crystal; space group; method; ΔHf [eV atom⁻¹]
GeSiO4; C2; rSCAN; -2.40